Simulation summary

stannite-type Ag$_{2}$ZnSnS$_{4}$
functional: RS-DDH
theoretical bandgap energy: 1.44 eV

LaYO3 (space group P-3m1), -1% uniaxial strain along [0001]
functional: DD-r2SCANH
theoretical bandgap energy: 6.23 eV

LuYRu2Si2 (space group P4mm)
functional: BEEF-vdW
theoretical bandgap energy: 0.00 eV

F3K2Rb (space group Immm)
functional: r²SCAN
theoretical bandgap energy: 5.84 eV